{"formula": "a free-standing (111) film of 8 cation layers cut from polar orthorhombic (Pca21) Hf0.5Zr0.5O2", "case": "polar axis c, Hf and Zr in alternate planes, with 4 × (O replaced by 2 F) on each face per 45 Å² cell", "xc": "r2SCAN+rVV10", "remark": "not checked against measurements; includes the effect of the field from its faces' net charge", "excess stress per face along the cell's 7.14 Å edge (positive if tensile) [N/m]": -0.66, "excess stress per face perpendicular to the cell's 7.14 Å edge (positive if tensile) [N/m]": 0.69, "magnitude of the shear excess stress per face along the cell's 7.14 Å edge [N/m]": 0.56}
{"formula": "gas-phase addition of Si2H6 to VOCl3 to form V(SiH3O)(SiH3)Cl3", "xc": "transition-state theory with Eckart tunneling on ωB97M-V//ωB97X-D3(BJ)", "remark": "not checked against measurements; may be far slower at low pressure", "log10 of the rate constant in cm³ molecule⁻¹ s⁻¹ (100 °C, high-pressure limit)": -31.2, "log10 of the rate constant in cm³ molecule⁻¹ s⁻¹ (200 °C, high-pressure limit)": -27.8, "log10 of the rate constant in cm³ molecule⁻¹ s⁻¹ (300 °C, high-pressure limit)": -25.6, "log10 of the rate constant in cm³ molecule⁻¹ s⁻¹ (400 °C, high-pressure limit)": -24.0}
{"formula": "amorphous InGaZnO4 slab bearing 6.9 OH per square nanometer of surface", "case": "band of the antisymmetric Hf-Cl stretch of Cl bonded to Hf (one mode per cell) at the reacting site after the step O-H* + O-HfCl3* → (O)2HfCl2* + HCl (earlier: HfCl4 binds at O-H and loses Cl as HCl), computational cell 1.2 nm² in area", "xc": "rev-vdW-DF2", "remark": "not checked against measurements; one small patch, and a learned potential made the glass; the product may have lower forms", "infrared intensity (per cell, field normal to the surface) [km/mol]": 31}
{"formula": "amorphous In-Ga-Zn oxide (In:Ga:Zn = 1:3:6)", "case": "Zn atom (neighbours O at 1.91, 1.96, 1.98 and 1.99 Å; nearest metal Zn at 2.71 Å; 2.54 Å from the defect) at interstitial H (charge +1; as a hydroxyl; nearest metals Zn at 2.5 Å, Zn at 2.5 Å, Zn at 2.6 Å, Ga at 3.1 Å and In at 3.6 Å)", "xc": "DFT-r2SCAN", "remark": "such values missed their lab check; a learned potential made the glass; includes a lasting rearrangement of the glass", "quadrupole coupling C_Q of ⁶⁷Zn [MHz]": 32.1, "field-gradient asymmetry η": 0.27}